* Ni2PdPt8 in C2/m: r²SCAN field gradient Vzz (Ni) 4.45 ×10²¹ V/m², field gradient's asymmetry (Ni) 0.35, quadrupole coupling size (Ni) 17.4 MHz, highest NQR line (Ni) 8.90 MHz, field gradient Vzz (Pd) 1.75 ×10²¹ V/m², field gradient's asymmetry (Pd) 0.53
* NiSiZr2 in P2_1/m: r²SCAN field gradient Vzz (Ni) 0.57 ×10²¹ V/m², field gradient's asymmetry (Ni) 0.89, quadrupole coupling size (Ni) 2.24 MHz, highest NQR line (Ni) 1.26 MHz, field gradient Vzz (Si) -0.63 ×10²¹ V/m², field gradient's asymmetry (Si) 0.36
* MgTaN2 in I41/amd: r²SCAN field gradient Vzz (Mg) 0.93 ×10²¹ V/m², field gradient's asymmetry (Mg) 0.00, quadrupole coupling size (Mg) 4.46 MHz, highest NQR line (Mg) 1.34 MHz, field gradient Vzz (Ta) 9.54 ×10²¹ V/m², field gradient's asymmetry (Ta) 0.00
* Co2Al2Si in P-3m1: r²SCAN field gradient Vzz (Co) -0.63 ×10²¹ V/m², field gradient's asymmetry (Co) 0.00, quadrupole coupling size (Co) 6.41 MHz, highest NQR line (Co) 1.37 MHz, field gradient Vzz (Al) -2.23 ×10²¹ V/m², field gradient's asymmetry (Al) 0.00
* AsHNa2O4 in P2_1: r²SCAN field gradient Vzz (H) 1.89 ×10²¹ V/m², field gradient's asymmetry (H) 0.22, quadrupole coupling size (H) 0.131 MHz, highest NQR line (H) 0.105 MHz, field gradient Vzz (As) 11.3 ×10²¹ V/m², field gradient's asymmetry (As) 0.48
* MnAsSe in Pmn21: r²SCAN field gradient Vzz (As) 27.3 ×10²¹ V/m², field gradient's asymmetry (As) 0.01, quadrupole coupling size (As) 205 MHz, highest NQR line (As) 103 MHz, field gradient Vzz (Se) 27.0 ×10²¹ V/m², field gradient's asymmetry (Se) 0.25
* NaPb2GaI6 in R3: r2SCAN+rVV10 field gradient Vzz (Na) 0.026 ×10²¹ V/m², field gradient's asymmetry (Na) 0.00, quadrupole coupling size (Na) 0.065 MHz, highest NQR line (Na) 0.032 MHz, field gradient Vzz (Ga) 0.059 ×10²¹ V/m², field gradient's asymmetry (Ga) 0.00
* Na3LiZr2S6 in C2/m: r²SCAN field gradient Vzz (Li) 0.007 ×10²¹ V/m², field gradient's asymmetry (Li) 0.24, quadrupole coupling size (Li) 0.0066 MHz, highest NQR line (Li) 0.0033 MHz, field gradient Vzz (Zr) 0.147 ×10²¹ V/m², field gradient's asymmetry (Zr) 0.87